Simulation summary

Formula; Theory; Remark; Forward barrier E_a,fwd, referenced to the adsorbed reactant [eV]
the reaction CH3C(C)CH3* → CH3C(C)CH2* + H* on Ru(0001); RPBE//rev-vdW-DF2; -; 0.87
Mo(CO)4(a) → Mo(CO)3(a) + CO(a) on the molybdenum (110) surface; optB88-vdW//rev-vdW-DF2; the same calculation in rev-vdW-DF2 missed its lab check; 0.20